Q: What does r2SCAN+rVV10 give for orthorhombic HgZn$_2$AsI$_3$ (Pmm2)?
A: The V/N is 33.0 Å³/atom.

Q: What does HSE06 hybrid DFT give for tetragonal LaZnSbO (P4/nmm)?
A: The V/N is 21.5 Å³/atom.

Q: What does r2SCAN+rVV10 give for cubic Ca$_3$YSe$_3$I (Pm-3m)?
A: The V/N is 26.0 Å³/atom.

Task: estimate the r2SCAN+rVV10 result for triclinic RbErSbF$_7$ (P-1).
Answer: V/N 15.8 Å³/atom